{"compound": "monoclinic O4SnTi", "space_group": "#7", "method": "r²SCAN+rVV10", "volume [Å³/atom]": 11.2}
{"compound": "triclinic BaIn2Te4", "space_group": "#1", "method": "r²SCAN+rVV10", "volume [Å³/atom]": 38.1}
{"compound": "monoclinic O8RbSbW2", "space_group": "#13", "method": "r²SCAN+rVV10", "volume [Å³/atom]": 15.9}
{"compound": "Ni2FeGe", "space_group": "P4/mmm", "method": "DFT (r2SCAN)", "volume [Å³/atom]": 11.6}